Within EV93, neutral Cu at an interstitial site in BaTiP2S8 (P-3, No. 147) (36-atom supercell) is found to have a total spin moment per cell of 1.003 Bohr magnetons and a max. atomic spin moment ms of 0.295 Bohr magnetons.
Within GAM, Sn-site Li in cubic barium metastannate (Pm-3m, No. 221) (sublattice concentration 1/8) is found to have a total spin moment per cell of 3.002 Bohr magnetons and a max. atomic spin moment ms of 0.254 Bohr magnetons.